Crystal	Space group	System	Method	Remark	Result
Ag2ZnSnS3Te	P1	Bi substituting for Te, 1 in 5	DFT-LDA	doubtful: the moment doesn't fit the electron count, so bands are partly filled on this k-mesh	total spin moment per cell 0.749 μB; largest single-site spin moment (m_max) 0.228 μB
Ni3O4	Cmmm	neutral Ni vacancy (site 2 of 2), 28-atom cell	HSE06 hybrid DFT	-	total spin moment per cell 12 μB; largest single-site spin moment (m_max) 1.657 μB
Li2MgMnF6	R3	neutral Mg-on-Mn antisite, 40-atom cell	DFT (PBEsol)	-	total spin moment per cell 15 μB; largest single-site spin moment (m_max) 4.311 μB
Rb2Ag2ZrSe2Te2	C2	neutral Se-on-Ag antisite (site 2 of 2), 36-atom cell	DFT-LDA	doubtful	total spin moment per cell 0.473 μB; largest single-site spin moment (m_max) 0.096 μB
KAlC2O6	#148	nitrogen atom occupying an oxygen lattice site (N_O), 4.17% N doping	DFT-LDA	-	total spin moment per cell 1 μB; largest single-site spin moment (m_max) 0.863 μB
TaMoSe2Te2	P3m1	neutral Mo vacancy (next to 3 Se and 3 Te), 36-atom cell	rVV10	doubtful	total spin moment per cell 0.513 μB; largest single-site spin moment (m_max) 0.098 μB
spinel GeCu2O4	I41/amd	Ni substituting for Cu, 1 in 8	BEEF-vdW	not the ground state; doubtful: the moment doesn't fit the electron count, so bands are partly filled on this k-mesh	total spin moment per cell 7.677 μB; largest single-site spin moment (m_max) 1.479 μB
Sr2PdTeO6	#12	sodium atom occupying a strontium lattice site (Na_Sr), 1 out of 6	optB86b-vdW	doubtful	total spin moment per cell 0.467 μB; largest single-site spin moment (m_max) 0.093 μB
Bi3SbO7	#2	magnesium atom occupying a bismuth lattice site (Mg_Bi) (6-fold site), 1 out of 12	DFT (PBEsol)	doubtful	total spin moment per cell 0.239 μB; largest single-site spin moment (m_max) 0.019 μB
δ-AuSn	P63/mmc	Re substituting for Sn, 1 in 16	v2-sregTM	doubtful	total spin moment per cell 2.635 μB
WMn4Al	#216	rhenium atom occupying a manganese lattice site (Re_Mn), 1 out of 16	r2SCAN meta-GGA	doubtful	total spin moment per cell 18.62 μB
Nb2MoSe4Te2	P3m1	Ta substituting for Nb (site 2 of 2), 25% Ta	DFT-LDA	doubtful: a missing or small moment may come from starting with too little spin, or none	total spin moment per cell 0.002 μB; largest single-site spin moment (m_max) 0.004 μB
ZrSn4S4Se6	#156	antimony atom occupying a selenium lattice site (Sb_Se) (site 4 of 6), 1 out of 18	rVV10	doubtful: the moment doesn't fit the electron count, so bands are partly filled on this k-mesh	total spin moment per cell 0.717 μB; largest single-site spin moment (m_max) 0.137 μB
Rb2ZnAsH	#11	aluminum atom occupying a zinc lattice site (Al_Zn), 1 out of 6	r2SCAN+D3(BJ)-ATM	-	total spin moment per cell 1 μB; largest single-site spin moment (m_max) 0.049 μB
magnesium pyrovanadate (Mg2V2O7)	#15	copper atom occupying a magnesium lattice site (Cu_Mg), 1 out of 8	r2SCAN+D3(BJ)	-	total spin moment per cell 1 μB; largest single-site spin moment (m_max) 0.689 μB
UMoB4	#65	hafnium atom occupying a uranium lattice site (Hf_U), 1 out of 4	DFT-LDA	doubtful	total spin moment per cell 0.000 μB